We ran LAK on r²SCAN geometries on an O atom (bonded to 2 In and 1 Ga; 2.99 Å from the defect) at interstitial H (charge +1; as a hydroxyl; nearest metals Ga at 2.5 Å, Ga at 2.6 Å, Ga at 2.8 Å, Ga at 2.9 Å and In at 3.1 Å) in amorphous InGaO_x (In/Ga = 1/2) (remark: such values missed their lab check; a learned potential made the glass; includes a lasting rearrangement of the glass) and found that its ¹⁷O QCC (C_Q) is 4.88 MHz.